Formula & Case & Theory & Shortest interfacial C–Rh bond, adsorbate C to surface Rh [angstrom] & Shortest interfacial O–Rh bond, adsorbate O to surface Rh [angstrom] & Longest C-H bond length in the adsorbate [angstrom] & C–O bond length in the adsorbate [angstrom] \\
\hline
HCHO adsorbed on the Rh(111) surface with 1.9 preadsorbed EtCp ligands per nm² & 1.57 nm² cell & rev-vdW-DF2 & 2.11 & 2.03 & 1.12 & 1.36 \\